1. SrPb3Po4 (space group Pm-3m): HSE06 Poisson's ratio (Voigt–Reuss–Hill average) 0.267, polycrystalline longitudinal elastic wave velocity v_l 2.795 km/s, shear sound speed (polycrystalline) 1.577 km/s, elastic Debye temperature θ_D 156.0 K
2. monoclinic ordered Hf0.4Zr0.6Se0.8Te1.2 (space group Cm), ε_[100] = -3%, uniaxial: r²SCAN+D3(BJ) maximum first-shell bond length around hafnium 2.907 Å, strain averaged over the two transverse directions 0.820 %
3. monoclinic CaGaIrO6Sr (space group Cm), ε_[001] = +1%, uniaxial: PBEsol (remark: doubtful: two programs disagree under PBEsol) average DOS within approximately ±0.2 eV of the Fermi level 0.520 states/eV per atom, spin polarisation of the electronic states near the Fermi level -34.16 %
4. orthorhombic CrRh (space group Pmma): LAK theoretical E_g 0.00 eV